formula & system & method & remark & strain derivative of the migration barrier for biaxial strain in the (001) plane (tensile positive) [meV/%] & slope of the hopping barrier versus tensile strain for uniaxial loading along [100] [meV/%] \\
\hline
ferroelectric orthorhombic hafnium oxide & interstitial Ru (Ru$_{i}$) diffusion, path: the lowest for long-range travel along one line, charge +1 & DFT (r2SCAN) & a rival form or path lies close; the supercell may bias an open shell's anisotropy; a loosely converged saddle; not checked against measurements & -47 & -27 \\